| Compound | Space group | Functional | Result |
|---|---|---|---|
| NiB | Cmcm | TM | density of states N(E) averaged over approximately EF ± 0.2 eV 0.280 states/eV per atom; Fermi velocity averaged over the Fermi surface 4.655 10⁵ m/s |
| TiGeO4 | I4_1/a, tetragonal | SevenNet-0 (machine-learned potential) | lowest optical phonon frequency at Γ (imaginary shown as negative) 89.23 cm^-1 |